Computed values

NaInSe₂ (No. 122) by PBEsol -> ΔHf -0.8 eV per atom